* monoclinic As2Se3 (P21/c), Ni on As's site, on the 4e site with 3 Se neighbours at a mean 2.42 Å: DD-RSH-CAM (remark: this charge state isn't settled) shortest Ni–Se separation, defect charge -2 2.45 angstrom, distance of the Ni atom from the lattice site, charge -2 0.37 angstrom